Simulation summary

HSE06 run on Au5Zn4Ge (No. 123), at a pressure of 16 GPa finished: V/N = 14.8 Å3/atom